{"compound": "monoclinic AlGa5P6(010) slab", "space_group": "No. 8", "system": "17.5 Å film", "method": "revPBE+D3(BJ)", "valence band maximum below the vacuum level [eV]": 5.35}
{"compound": "orthorhombic ordered Mg0.25Zn0.75O(100) slab", "space_group": "No. 44", "system": "5.2 Å film", "method": "rigid-ion Morse (force field)", "surface energy σ [J m-2]": 1.15}